{"compound": "YAgOTe", "space_group": "No. 166", "method": "r2SCAN", "formation energy [eV per atom]": -1.91}
{"compound": "BaAlGaPo4", "space_group": "I222", "method": "vdW-DF-cx", "formation energy [eV per atom]": -0.58}
{"compound": "NiAl2", "space_group": "No. 164", "method": "PBEsol", "formation energy [eV per atom]": -0.31}
{"compound": "Lu3ScC2F4", "space_group": "Cm", "method": "r2SCAN", "formation energy [eV per atom]": -2.66}
{"compound": "NbRhZn", "space_group": "I4mm", "method": "HSE06", "remark": "doubtful: it includes the strain energy of another functional's geometry", "formation energy [eV per atom]": -0.39}
{"compound": "Ir3Zn", "space_group": "Pmmm", "method": "SevenNet-0 (machine-learned potential)", "formation energy [eV per atom]": -0.04}
{"compound": "AgCoPd2As2", "space_group": "No. 115", "method": "PET-OMat-S (machine-learned potential)", "formation energy [eV per atom]": -0.03}
{"compound": "GaIn2B2As5", "space_group": "No. 8", "method": "r2SCAN", "formation energy [eV per atom]": -0.05}
{"compound": "MgRhCuSn", "space_group": "F-43m", "method": "r2SCAN", "formation energy [eV per atom]": -0.32}
{"compound": "Cd5S4Te", "space_group": "R3m", "method": "r²SCAN+D4", "remark": "doubtful: it includes the strain energy of another functional's geometry", "formation energy [eV per atom]": -0.74}
{"compound": "La3Y2LuSb3Bi3", "space_group": "No. 8", "method": "optB88-vdW", "remark": "doubtful: it includes the strain energy of another functional's geometry", "formation energy [eV per atom]": -1.11}
{"compound": "TbSBr", "space_group": "No. 129", "method": "PBEsol", "formation energy [eV per atom]": -1.79}
{"compound": "Te4Sb3AsI4", "space_group": "No. 8", "method": "SCAN+rVV10", "formation energy [eV per atom]": -0.31}
{"compound": "CuAu-I-type MnNi", "method": "SOGGA11", "formation energy [eV per atom]": -0.05}
{"compound": "CsPdI3", "space_group": "No. 12", "method": "HSE06", "formation energy [eV per atom]": -1.02}
{"compound": "Ga4P3As", "space_group": "No. 38", "method": "LDA", "formation energy [eV per atom]": -0.39}